Task: estimate the PBEsol result for a (110) film of TiV2Mo (about 9 Å thick, with Zr for the outermost Ti).
Answer: density of states within about 0.2 eV of the Fermi level 1.503 states/eV per atom